Calculations on MgBe7 (P-6m2, #187) with GGA-PBE yield a ΔHf of 0.26 eV per atom.
Calculations on Ga2AlP2N (I-4m2, #119) with LDA yield a ΔHf of -0.43 eV per atom.